* amorphous oxide of tin and zinc, metal atomic ratio 1:1: r2SCAN (remark: a learned potential made the glass) average Sn-O bond length 2.081 Å, average Zn-O bond length 2.031 Å